## trigonal CTa2 in P-3m1, scandium atom occupying a tantalum lattice site, chemical-potential range limited by precipitation of the pure elements or by vacancies forming spontaneously, without other compounds as competing phases
PBEsol on r2SCAN geometries results
remark: not checked against measurements
solution energy (Ta-rich, Sc from bulk Sc): 0.60 eV
solution energy (C-rich, Sc from bulk Sc): -0.40 eV

## cubic CV in Fm-3m, B bound to the V vacancy, B in a 4C shell, host C pushed off the lattice, vacancy formation included, α-rhombohedral B and pure V as reservoirs
PBEsol on rescaled r2SCAN geometries results
remark: not checked against measurements; run without spin, though r2SCAN would give the crystal moments
solution energy (without zero-point energy): 3.36 eV

## a free-standing (0001) film of 6 cation layers cut from hexagonal (P-3m1) La2O3, indexed on a 3.9 × 3.9 × 6.1 Å cell, 2×2 cell, bare, doped with 1 Si for La and 1 N for O per 53 Å² cell, dopants in the middle layers
one-shot HSE06 on r2SCAN+rVV10 orbitals and geometries results
remark: not checked against measurements
solution energy (taking up α-cristobalite and NH3 and giving off hexagonal La2O3 and H2O): 3.221 eV per Si

## BN in F-43m, Fe on B's site next to a vacancy of B, in the lowest form on its migration path
DFT-PBEsol results
remark: not checked against measurements
relaxation volume (charge -3, Fermi level at the valence band top): 9.6 Å³
relaxation volume (charge -3, Fermi level at the conduction band bottom): 8.3 Å³

## surface step [CoO(Me-amd)]_ads → [CoO]_ads + [Me-amd]_ads on the Co(0001) facet, Me-amd: N,N'-dimethylacetamidinate
optB88-vdW//rev-vdW-DF2 results
remark: this method puts whole depositions too far uphill
reaction energy (each species adsorbed separately): 0.47 eV

## gas-phase oxidative addition Pt(CH3)2(cod) + CH3CH2I → Pt(C2H5)(CH3)2(cod)I, cod: 1,5-cyclooctadiene
PW6B95-D3(BJ)//ωB97X-D3(BJ) results
remark: the same calculation in ωB97M-V missed its lab check on transition metals' reaction enthalpies
reaction enthalpy at 298 K: -17.8 kJ/mol

## cubic ordered Ga0.75Al0.25P in P-43m, hydrogen atom occupying a phosphorus lattice site, ordered alloy
r2SCAN with HSE06 band edges results
highest stable charge: 2 e
lowest stable charge: -2 e

## non-crystalline In-Zn oxide of metal composition In:Zn = 1:5, O atom (bonded to 3 In and 1 Zn; 3.24 Å from the defect) at an O vacancy (charge 0; the missing O was bonded to 2 In and 2 Zn; nearest metals In at 1.2 Å, Zn at 2.0 Å, In at 2.5 Å, Zn at 2.7 Å and Zn at 3.6 Å)
LAK on r2SCAN geometries results
remark: such values missed their lab check; a learned potential made the glass
quadrupole coupling C_Q of ¹⁷O: -2.29 MHz

## Ga-site-doped InGaZnO4 (R3m, Nb/(Nb + Ga) = 4 at.%, N_Nb = 4.9×10²⁰ cm⁻³), crystal with separate Ga and Zn layers, neutral dopants in a periodic supercell, undoped r2SCAN lattice parameters, Cs site symmetry, without SOC
DFT (r2SCAN) results
remark: not checked against measurements
mean energy of the lowest Nb d level in the conduction band (above the valence band edge): 3.10 eV
bottom of the lowest Nb d level in the conduction band (above the valence band edge): 3.04 eV
top of the lowest Nb d level in the conduction band (above the valence band edge): 3.18 eV
filling of the lowest Nb d level in the conduction band: 0.0 %
share on Nb of the lowest Nb d level in the conduction band: 60 %

## reaction MoH2Cp2* → MoH2(cyclo[CCHCHCHCH])(Cp)* + H* on Mo(110) precovered with 11.4 O per nm², surface cell area 1.75 nm²
harmonic transition-state theory on optB88-vdW//rev-vdW-DF2 results
remark: the same calculation in rev-vdW-DF2 missed its lab check on clean surfaces' barriers; an adsorbate's ring lies on the surface, and has nearly left its metal; the layer has a lower arrangement that the search missed; the barrier may be far too high, as the path may not begin at the reactant's lowest pose; may be too fast, as any rise to the separated fragments isn't counted
log10 of the forward rate constant in s⁻¹ (200 °C): 3.4
log10 of the forward rate constant in s⁻¹ (300 °C): 5.1
log10 of the forward rate constant in s⁻¹ (400 °C): 6.3

## a-SiO2 surface model carrying 1.4 free OH per square nanometre, one impact of a neutral 5 eV O atom, impacting along the normal, with in-plane distances of 0.34 Å from O (0.6 Å below the surface top) and 1.46 Å from Si (1.2 Å below the surface top), at 0 K
DFT (r2SCAN) results
remark: not checked against measurements; one trajectory, not a mean; a learned potential made the glass
lasting energy change (of the relaxed slab holding the O and whatever left it, at rest, over the untouched slab and the free projectile): -2.33 eV

## two-HF cleavage of the Si-O bond of the BSG cluster Si(OH)3-OB(OH)2, aqueous phase, 3 extra explicit H2O, [preassociated etchant] = 1 M, associative mechanism
r2SCAN-D4/SMD//B3LYP-D4 results
remark: this method missed its lab check; the change with temperature is unreliable
log10 of the Eyring rate per bond in s⁻¹ (80 °C, 1 mol/L of preassociated etchant): 4.2